First-principles data

With DFT (PBE), we obtain for Na2CaNI (P4/mmm) (+3% uniaxial strain along [100], other dimensions held) a strain-induced change in total energy of 2.959 meV per atom and a uniaxial tensile stress (negative in compression) of 1.297 GPa.